Formula	Case	Functional	Remark	Result
SiH2N(C(CH3)(NCH3))(CH3) adsorbed on Ru(0001)	-	RPBE//rev-vdW-DF2	the same calculation in rev-vdW-DF2 missed its lab check; some starts fell apart, so it may be short-lived	reaction energy of formation from gaseous CH$_4$, NH$_3$, SiH$_4$ and H$_2$ 3.68 eV
CH$_3$N(C)CH$_2$C adsorbate on the Al/Co-terminated CoAl(110) facet	-	r2SCAN+rVV10//rev-vdW-DF2	the same calculation in rev-vdW-DF2 missed its lab check; the energy of spin polarization is rev-vdW-DF2's; the slab's lower magnetic state isn't used	energy of formation from CH$_4$(g), NH$_3$(g) and H$_2$(g) 4.23 eV
single F-for-O substitution in amorphous-phase InGaZnO$_4$	at an O site originally bonded to Ga at 1.88 Å, Zn at 2.06 Å, Ga at 2.15 Å, In at 2.18 Å, Fermi level at the conduction band minimum, against ½F2 and ½O2	HSE06 (relaxed in HSE06)	a learned potential made the glass; not checked against measurements; one site in one model; may include the glass's own relaxation	charged-state formation energy (q = +1) -1.35 eV; charged-state formation energy (q = -1) 0.69 eV
cyclo-C(CHCH$_3$)CHCHCHCHCH adsorbed on Mo(321)	-	r2SCAN+rVV10//rev-vdW-DF2	the same calculation in rev-vdW-DF2 missed its lab check	formation energy referenced to gas-phase CH$_4$ and H$_2$ 5.39 eV
CHCHCHCHCH adsorbed on Rh(111) precovered with 4.0 CO per nm²	1.01 nm² cell	rev-vdW-DF2	this method missed its lab check on clean surfaces	formation energy referenced to gas-phase CH$_4$ and H$_2$ 3.81 eV; coverage-induced change in adsorption energy from the clean surface (positive if weaker) -0.15 eV
H at an interstitial site in amorphous In-Ga-Zn oxide (In:Ga:Zn = 1:1:2 at. ratio)	mean over 3 sites with 1 Ga + 1 Zn around the hydroxyl's O, Fermi level at the conduction band minimum, against ½H2	HSE06	a learned potential made the glass; not checked against measurements	charged-state formation energy (q = +1) -0.77 eV
cyclo-CH$_2$CHCHCHCHCH adsorbed on W(110)	-	rev-vdW-DF2	this method missed its lab check	formation energy referenced to gas-phase CH$_4$ and H$_2$ 3.94 eV
O vacancy near the monoclinic-HfO$_2$(001)/amorphous-SiO$_2$ interface	0.8 Å into the monoclinic HfO2 from interface 2, at a site bonded to 2 Hf, Fermi level at the VBM of monoclinic HfO2, against O2 molecules	HSE06	one site in one model; a lower electronic state wasn't relaxed; not checked against measurements	ΔH$_f$ (q = -2) 17.73 eV
O vacancy holding one H in amorphous Ga-Zn oxide (Ga:Zn = 1:5)	mean over 5 sites with 1 Ga + 2 Zn around the site, Fermi level at the conduction band minimum, against ½O2 and ½H2	HSE06	a learned potential made the glass; not checked against measurements; some of its traps are shallow in r2SCAN, and may ionise in a larger cell	charged-state formation energy (q = -1) 4.37 eV
one added water molecule (whole or as two hydroxyls) in amorphous In-Ga oxide (In:Ga = 3:1)	at a site beside a void where it rests at charge 0 as two hydroxyls, with O bonded to Ga at 2.17 Å, In at 2.21 Å, In at 2.29 Å, and O bonded to In at 2.16 Å, In at 2.19 Å, In at 2.35 Å, Fermi level at the conduction band minimum, against water vapour	r2SCAN	a learned potential made the glass; not checked against measurements, and a related check on crystals missed; without dispersion; one site in one model	charged-state formation energy (q = 0) -1.99 eV
one added water molecule (whole or as two hydroxyls) in amorphous In-Zn oxide (In:Zn = 1:3)	at a site beside a void where it rests at charge 0 as two hydroxyls, with O bonded to Zn at 2.05 Å, Zn at 2.10 Å, In at 2.15 Å, and O bonded to Zn at 2.04 Å, Zn at 2.08 Å, Zn at 2.10 Å, Fermi level at the conduction band minimum, against water vapour	r2SCAN	a learned potential made the glass; not checked against measurements, and a related check on crystals missed; without dispersion; one site in one model	charged-state formation energy (q = 0) -0.84 eV
Ni(CH3N(CH3)CH2C(CH3)O)(dmap) adsorbed on Al/Ni-terminated NiAl(110)	dmap: 1-dimethylamino-2-propoxide	rev-vdW-DF2	this method missed its lab check	E$_{form}$ (ref. Ni(s), CH$_4$(g), H$_2$O(g), NH$_3$(g), H$_2$(g)) 7.50 eV